| Crystal | Space group | System | Theory | Remark | Enthalpy of formation [eV atom⁻¹] |
|---|---|---|---|---|---|
| PdPtNi6 | P-6m2 | spins ferromagnetic | LDA | doubtful: it includes the strain energy of another functional's geometry | 0.02 |
| Ni$_{3}$AuS | Pm$\bar{3}$m, No. 221 | - | PBEsol | - | -0.02 |
| Zn2AuEuGe | I4mm, no. 107 | - | HSE06 | - | -0.51 |
| Cs2NaP | P63/mmc | - | vdW-DF3-opt2 | - | -0.31 |
| Pb$_{3}$Be$_{2}$S$_{5}$ | C2/m, No. 12 | - | SevenNet-l3i5 (machine-learned potential) | - | -0.46 |
| Mo3Se2S2 | C2/m | - | r2SCAN | - | -0.60 |
| BiGaSO$_{6}$ | P312, No. 149 | - | r2SCAN | doubtful: two programs disagree under PBEsol | -1.34 |
| Ba$_{3}$SiO | Pm$\bar{3}$m, No. 221 | - | r2SCAN | - | -1.38 |